| formula | symmetry | functional | remark | formation energy [eV per atom] |
|---|---|---|---|---|
| WSTe | #39 | rev-vdW-DF2 | - | -0.25 |
| MgZr4N5 | I4/m | DFT (r2SCAN) | - | -1.83 |
| IrCo | #221 | DFT-LDA | not the ground state | 0.28 |
| LuAg4 | I4/m | optB88-vdW | doubtful: it includes the strain energy of another functional's geometry | -0.23 |
| Sr₂Ti₂As₂OF₂ | #139 | DFT (PBEsol) | - | -2.44 |
| V₁₂Cr₂SiGe | #202 | DFT (r2SCAN) | - | -0.20 |
| MnFe₃PdPt₅ | #25 | BEEF-vdW | not the ground state | -0.22 |
| Bi₃Sb₂Se | #71 | DFT (r2SCAN) | - | -0.02 |
| Rb₂Sc₂P₂S | #139 | DFT-LDA | doubtful: it includes the strain energy of another functional's geometry | -1.05 |
| CGeSi | #164 | hybrid DFT (HSE06) | - | 1.34 |
| Hf₂CoPd₃Ge₃ | #38 | SOGGA | doubtful: it includes the strain energy of another functional's geometry | -0.64 |
| NaZn₂AlSe₄ | #1 | N12 | - | -0.70 |
| PdSnBi | #166 | r2SCAN+rVV10 | doubtful: it includes the strain energy of another functional's geometry | -0.27 |
| LaPdAs | I41md | DFT (r2SCAN) | - | -1.36 |
| InGa₄N₂As₃ | #160 | DFT (PBEsol) | - | -0.02 |
| AgSbSe | #62 | LAK | doubtful: it includes the strain energy of another functional's geometry | -0.19 |